Computed values

[DFT (PBEsol)] MnFe6Pt2Pd (P4mm), under uniaxial strain of -0.5% in the [001] direction: total magnetic moment per atom = 1.66 μB/atom